Calculated properties

Within HSE06 hybrid DFT, LaPSe [Pnma] is found to have a calculated band gap of 0.96 eV. a (001)-oriented Lu2Te3 surface [Fddd] (6.3 Å film) was studied in HSE06 hybrid DFT, where its ionization potential equals 5.26 eV. A neutral silver vacancy defect (VAg) in LaAg2Al3 [P6/mmm] (36-atom cell, from the pure elements) was studied in r2SCAN+SOC (remark: doubtful: it includes the strain energy of another functional's geometry), where its defect formation energy equals 0.71 eV. Within HSE06 hybrid DFT, a neutral rhodium-on-aluminum antisite (RhAl) in RhCoAl2 [Fm-3m] (32-atom cell, from the pure elements) (remark: doubtful: it includes the strain energy of another functional's geometry) is found to have a defect formation energy of 3.09 eV. A slab cut parallel to the (0001) plane of MgAg3 (about 7 Å thick, with Cu for the outermost Ag) was studied in DFT (PBEsol), where its work function equals 4.05 eV. a (100)-oriented perovskite GdVO3 surface (5.6 Å film) was studied in DFT (PBEsol) (remark: not the ground state), where its work function equals 3.13 eV. A neutral cadmium vacancy defect (VCd) (site 3 of 3) in Cd3HgZn2Te6 [P3m1] (36-atom cell, from the pure elements) was studied in HSE06 hybrid DFT (remark: doubtful: it includes the strain energy of another functional's geometry), where its defect formation energy equals 2.80 eV. Within HSE06 hybrid DFT, Cl substituting for S in K2CuVS4 [Fddd] (1 in 16) is found to have a calculated widest gap near the Fermi level of 2.115 eV, a calculated gap between filled and empty levels of 2.115 eV, a net spin moment of the cell of 1 μB and a largest spin moment on one atom of 0.958 μB. a (100)-oriented UGeTe surface [I4/mmm] (8.1 Å film) was studied in DFT-LDA, where its calculated band gap equals 0.00 eV. A neutral lanthanum-on-calcium antisite (LaCa) in CaLa2SbN [P4/mmm] (40-atom cell) was studied in HSE06 hybrid DFT, where its density of states within about 0.4 eV of the Fermi level equals 0.491 states/eV per atom. An iodine-on-tellurium substitution (ITe) (next to 3 In, 2 Pb and 1 Th) in ThIn2PbTe4 [P2/m] (1 in 16) was studied in r2SCAN+rVV10 (remark: doubtful: the moment doesn't fit the electron count, so bands are partly filled on this k-mesh), where its net spin moment of the cell equals 0.833 μB and its largest spin moment on one atom equals 0.163 μB. Measurements on PbTe (cubic, Fm-3m) find an electron affinity of 4.6 eV (298 K). Within r2SCAN meta-GGA, a (11-20)-oriented PbTe surface [P63/mmc] (13.5 Å film) is found to have an electron affinity of 3.78 eV.